Computed values

1. ilmenite NaBiO3 (space group R-3), (11-20) surface, 5.6 Å film: PBEsol surface energy σ 0.75 J m-2
2. ilmenite-type magnesium metastannate (space group R-3), (0001) facet, 9.5-Å-thick slab: BLYP+D3(BJ) (remark: doubtful: it includes the strain energy of another functional's geometry) surface energy σ 1.60 J m-2
3. CoNiGeSi (space group Pmm2), (110) facet, 4.4-Å-thick slab: PBEsol surface energy σ 1.30 J m-2
4. Ga2Al3As2Sb3 (space group Cm), (010) facet, 6.4-Å-thick slab: PET-OMAD-S (machine-learned potential) surface energy σ 0.61 J m-2